{"formula": "Ni₃Cu₂Ga", "sg": "C2/m", "xc": "HSE06", "remark": "doubtful", "calculated energy gap [eV]": 0.0}
{"formula": "MgLaCuGa", "sg": "F4̄3m", "case": "neutral Ga vacancy defect, 32 atoms per supercell", "xc": "optPBE-vdW", "electronic density of states near the Fermi level (within about 0.4 eV) [states/eV per atom]": 0.496}
{"formula": "BaMg₂S₃", "sg": "Immm", "case": "neutral S on the Mg site, 30-atom host supercell, chemical potentials taken from the elemental phases", "xc": "MACE-MPA-0 (machine-learned potential)", "formation energy E_f [eV]": 4.3}
{"formula": "HfPtAl(101̄0) slab", "sg": "P6̄2m", "case": "6.1 Å slab", "xc": "HSE06", "calculated energy gap [eV]": 0.0}
{"formula": "ZrTaCoNi₃", "sg": "R3m", "xc": "r2SCAN", "remark": "doubtful: the average over energy may be far from the value at the Fermi level itself, and can even change the other way", "electronic density of states near the Fermi level (within about 0.4 eV) [states/eV per atom]": 1.038}
{"formula": "YAuSi(112̄0) slab", "sg": "P6₃mc", "case": "10.6 Å slab", "xc": "PBEsol", "E_vac − EF [eV]": 4.0}
{"formula": "CdSbI", "sg": "P2₁/m", "case": "2D sheet, 1-layer-thick film", "xc": "HSE06+D3(BJ)", "calculated minimum direct band gap [eV]": 1.005}
{"formula": "M'-type YTaO₄", "case": "Mn atom occupying a Ta lattice site, substitution level 1/4", "xc": "MS0", "total spin magnetic moment of the cell [μ_B]": 2, "highest spin moment of any atom [μ_B]": 1.747}